Computed values

According to r2SCAN+rVV10, a free-standing (111) film of 5 cation layers cut from non-polar orthorhombic (Pbcn) HfO2 (indexed on a 4.9 × 5.7 × 5.2 Å cell, at +3% biaxial strain, bare) (remark: not checked against measurements; it may have no barrier to the lower form; only metastable) has an in-plane surface stress τ in the direction of the 7.36 Å cell vector (positive in tension) of 0.74 N/m, a surface stress in the in-plane direction orthogonal to the 7.36 Å edge of the surface cell (positive values tensile) of 0.80 N/m and a magnitude of the shear component of the surface stress along the 7.36 Å axis of 0.71 N/m.